DFT (PBE) gives the point defect C$_{N}$ (site 1 of 2) in beta-Si$_{3}$N$_{4}$ (site fraction 1/16) an a of 7.702 Å, a c lattice constant of 2.952 Å, an avg. dopant–NN distance (3 neighbors) of 1.815 Å and a change in average atomic volume of 1.291 %.
DFT (PBEsol) gives Na$_{3}$Ag$_{2}$Cl$_{5}$ (Immm) (remark: without LO-TO splitting) a maximum zone-center phonon frequency (no LO-TO splitting) of 215 cm-1.
DFT (PBE) gives NiRu$_{2}$Al$_{3}$ (P$\bar{3}$m1) an electronic DOS in a window of about ±0.4 eV centered on the Fermi energy of 0.265 states/eV per atom, a direction-averaged ω$_{p}$ of 4.904 eV, a ħω_p,ab of 5.114 eV, a c-axis Drude plasma frequency of 4.455 eV, a ρ × λ (directional average) of 14.96 10⁻¹⁶ Ω m² and an ab-plane ρ × λ of 13.88 10⁻¹⁶ Ω m².
PET-MAD-S 1.6 (machine-learned potential) predicts that Ca$_{3}$Ag$_{3}$As$_{2}$P (P$\bar{6}$) has a v$_{t}$ (polycrystal) of 2.707 km s⁻¹ and an elastic Debye temperature θ$_{D}$ of 324.9 K.